At the r²SCAN level, trigonal RbNaMoF$_6$ [P312, trigonal] shows a mean atomic volume of 18.6 Å^3/atom.